SbAl2B2As5 in R3m by DFT-PBEsol → mean density of states in a window of roughly ±0.2 eV centred on E_F 0.408 states/eV per atom
ZrTiNbN3 in P3m1 by DFT-PBEsol → mean density of states in a window of roughly ±0.2 eV centred on E_F 0.400 states/eV per atom, Voigt–Reuss–Hill shear modulus 169.0 GPa, Young's modulus E in the Hill approximation 426.1 GPa, C11 500.4 GPa, C12 160.8 GPa, C13 219.4 GPa